Simulation summary

Crystal & System & Functional & Remark & ΔG° at 25 °C [kJ mol⁻¹] \\
\hline
aqueous conversion of [MoO2(C4H4O6)(OH)(H2O)]⁻ (distorted octahedral, singlet, ligand bound by 1 alcohol O and 1 carboxyl O, protonated at alcohol O and carboxyl O) to [MoO2(C4H4O6)(OH)]⁻ (square pyramidal, singlet, ligand bound by 1 alcohol O and 1 carboxyl O, protonated at alcohol O and carboxyl O) & balanced by liquid water; ligand, in any protonation state: L-tartrate & PBE0-D3(BJ)/SMD//B3LYP-D4 with no outer waters & not checked against measurements & -11.4 \\
aqueous conversion of [Ge(HO2)2(OH)4]²⁻ (octahedral, singlet, ligand bound by 2 O, protonated at O ×2) to [Ge(HO2)(O2)(OH)3]²⁻ (trigonal bipyramidal, singlet, ligand bound by 2 O, protonated at O) & balanced by liquid water; ligand, in any protonation state: peroxide & PBE0-D3(BJ)/SMD//B3LYP-D4 with no outer waters & not checked against measurements & 10.2 \\
reaction [VCl5(H2O)] (octahedral, singlet) → [VCl5] (trigonal bipyramidal, singlet) in water & water in the balanced reaction taken as liquid & PBE0-D3(BJ)/SMD//B3LYP-D4 with no outer waters & not checked against measurements & 13.7 \\
the aqueous conversion of [Cr(C2H4NO2)(H2O)4]²⁺ (octahedral, quartet, ligand bound by 1 amine N and 1 carboxyl O) to [Cr(C2H5NO2)(OH)(H2O)4]²⁺ (octahedral, quartet, ligand bound by 1 carboxyl O, protonated at amine N) & balanced by liquid water; ligand, in any protonation state: glycinate & PBE0-D3(BJ)/SMD//B3LYP-D4 with no outer waters & not checked against measurements & 8.0 \\
aqueous conversion of [SiF(OH)4]⁻ (trigonal bipyramidal, singlet) to [SiOF(OH)2]⁻ (tetrahedral, singlet) & water in the balanced reaction taken as liquid & LC-ωPBE-D3(BJ)/SMD//B3LYP-D4 with no outer waters & not checked against measurements & 4.6 \\
aqueous conversion of [CdCl(H2O)5]⁺ (octahedral, singlet) to [CdCl(H2O)6]⁺ (pentagonal bipyramidal, singlet) & water in the balanced reaction taken as liquid & LC-ωPBE-D3(BJ)/SMD//B3LYP-D4 with no outer waters & not checked against measurements & 21.2 \\
aqueous conversion of [In(C3H2O4)(H2O)4]⁺ (octahedral, singlet, ligand bound by 2 carboxyl O) to [In(C3H2O4)(H2O)5]⁺ (pentagonal bipyramidal, singlet, ligand bound by 2 carboxyl O) & balanced by liquid water; ligand, in any protonation state: malonate & ωB97M-V/SMD//B3LYP-D4 with 12 explicit outer waters and a learned potential's vibrations & not checked against measurements; unsure by about 10 kJ/mol & 15.0 \\
aqueous conversion of [In(C5H7NO4)(H2O)3]⁺ (distorted octahedral, singlet, ligand bound by 1 amine N and 2 carboxyl O) to [In(C5H7NO4)(H2O)4]⁺ (pentagonal bipyramidal, singlet, ligand bound by 1 amine N and 2 carboxyl O) & balanced by liquid water; ligand, in any protonation state: L-glutamate & PBE0-D3(BJ)/SMD//B3LYP-D4 with no outer waters & not checked against measurements & 29.3 \\
aqueous conversion of [Bi(HO2)(OH)(H2O)3]⁺ (square pyramidal, singlet, ligand bound by 1 O, protonated at O) to [Bi(HO2)(OH)(H2O)2]⁺ (seesaw, singlet, ligand bound by 1 O, protonated at O) & balanced by liquid water; ligand, in any protonation state: peroxide & ωB97M-V/SMD//B3LYP-D4 with 12 explicit outer waters and a learned potential's vibrations & not checked against measurements; unsure by about 10 kJ/mol & 5.0 \\
aqueous conversion of [ZnCl2(H2O)2] (tetrahedral, singlet) to [ZnCl2(H2O)4] (octahedral, singlet) & water in the balanced reaction taken as liquid & PBE0-D3(BJ)/SMD//B3LYP-D4 with no outer waters & not checked against measurements & 29.5 \\
aqueous conversion of [Ru(HO2)2(OH)2(H2O)2] (octahedral, triplet, ligand bound by 2 O, protonated at O ×2) to [Ru(HO2)2(OH)2(H2O)2] (octahedral, singlet, ligand bound by 2 O, protonated at O ×2) & ligand, in any protonation state: peroxide & r²SCAN-D4/SMD//B3LYP-D4 with no outer waters & not checked against measurements & 0.5 \\
the aqueous conversion of [Al(C6H4O2)2(H2O)2]⁻ (octahedral, singlet, ligand bound by 4 phenolic O) to [Al(C6H4O2)(C6H5O2)(OH)]⁻ (tetrahedral, singlet, ligand bound by 3 phenolic O, protonated at phenolic O) & balanced by liquid water; ligand, in any protonation state: catecholate & LC-ωPBE-D3(BJ)/SMD//B3LYP-D4 with no outer waters & not checked against measurements & 6.1 \\
the aqueous conversion of [Zn(C6H4O2)(H2O)4] (octahedral, singlet, ligand bound by 2 phenolic O) to [Zn(C6H4O2)(H2O)3] (trigonal bipyramidal, singlet, ligand bound by 2 phenolic O) & balanced by liquid water; ligand, in any protonation state: catecholate & LC-ωPBE-D3(BJ)/SMD//B3LYP-D4 with no outer waters & not checked against measurements & -11.0 \\
reaction [ReO3F(H2O)2] (distorted octahedral, S = 0) → [ReO3F(H2O)] (trigonal bipyramidal, S = 0) in water & water in the balanced reaction taken as liquid & r²SCAN-D4/SMD//B3LYP-D4 with no outer waters & not checked against measurements & 12.8 \\
the aqueous conversion of [Cu(C6H5O)(H2O)5]⁺ (octahedral, doublet, ligand bound by 1 phenolic O) to [Cu(C6H5O)(H2O)4]⁺ (square pyramidal, doublet, ligand bound by 1 phenolic O) & balanced by liquid water; ligand, in any protonation state: phenolate & ωB97M-V/SMD//B3LYP-D4 with no outer waters & not checked against measurements & 1.0 \\
the aqueous conversion of [Y(HO2)2(OH)(H2O)3] (distorted dodecahedral, singlet, ligand bound by 2 O and 2 OH, protonated at coordinated O ×2) to [Y(HO2)2(OH)(H2O)4] (dodecahedral, singlet, ligand bound by 2 O and 1 OH, protonated at O and coordinated O) & balanced by liquid water; ligand, in any protonation state: peroxide & r²SCAN-D4/SMD//B3LYP-D4 with no outer waters & not checked against measurements & 13.0 \\
aqueous conversion of [Ni(OH)2(H2O)4] (octahedral, triplet) to [Ni(OH)2(H2O)2] (square planar, triplet) & water in the balanced reaction taken as liquid & PBE0-D3(BJ)/SMD//B3LYP-D4 with no outer waters & not checked against measurements & 2.3 \\
aqueous conversion of [Co(C2H7O7P2)(H2O)4]⁺ (octahedral, quartet, ligand bound by 2 phosphoryl O, protonated at alcohol O and phosphoryl O ×3) to [Co(C2H7O7P2)(H2O)5]⁺ (octahedral, quartet, ligand bound by 1 phosphoryl O, protonated at alcohol O and phosphoryl O ×3) & balanced by liquid water; ligand, in any protonation state: 1-hydroxyethane-1,1-diphosphonate & ωB97M-V/SMD//B3LYP-D4 with 12 explicit outer waters and a learned potential's vibrations & not checked against measurements; unsure by about 10 kJ/mol & 5.0 \\
aqueous conversion of [CaF(H2O)7]⁺ (dodecahedral, singlet) to [CaF(H2O)6]⁺ (pentagonal bipyramidal, singlet) & water in the balanced reaction taken as liquid & r²SCAN-D4/SMD//B3LYP-D4 with no outer waters & not checked against measurements & 1.5 \\
aqueous conversion of [VO2F2]⁻ (tetrahedral, singlet) to [VO2F2(H2O)]⁻ (trigonal bipyramidal, singlet) & water in the balanced reaction taken as liquid & LC-ωPBE-D3(BJ)/SMD//B3LYP-D4 with no outer waters & not checked against measurements & 32.2 \\
the aqueous conversion of [Co(C6H6O7)(H2O)3] (octahedral, quartet, ligand bound by 1 alcohol OH and 2 carboxyl O, protonated at carboxyl O and coordinated alcohol O) to [Co(C6H6O7)(H2O)5] (octahedral, quartet, ligand bound by 1 carboxyl O, protonated at alcohol O and carboxyl O) & balanced by liquid water; ligand, in any protonation state: citrate & LC-ωPBE-D3(BJ)/SMD//B3LYP-D4 with no outer waters & not checked against measurements & 26.5 \\
the aqueous conversion of [Sn(HPO4)(H2O)3] (distorted seesaw, singlet, ligand bound by 1 phosphoryl O, protonated at phosphoryl O) to [Sn(H2PO4)(OH)(H2O)2] (seesaw, singlet, ligand bound by 1 phosphoryl O, protonated at phosphoryl O ×2) & balanced by liquid water; ligand, in any protonation state: phosphate & PBE0-D3(BJ)/SMD//B3LYP-D4 with no outer waters & not checked against measurements & -2.4 \\
the aqueous conversion of [Cu(H2NSO3)(H2O)3] (roughly tetrahedral, singlet, ligand bound by 1 amide N) to [Cu(H2NSO3)(H2O)2] (T-shaped, singlet, ligand bound by 1 amide N) & balanced by liquid water; ligand, in any protonation state: sulfamate & PBE0-D3(BJ)/SMD//B3LYP-D4 with no outer waters & not checked against measurements & -5.6 \\
aqueous conversion of [HfF5(H2O)2]⁻ (pentagonal bipyramidal, singlet) to [HfF5(H2O)]⁻ (octahedral, singlet) & water in the balanced reaction taken as liquid & ωB97M-V/SMD//B3LYP-D4 with no outer waters & not checked against measurements & -18.3 \\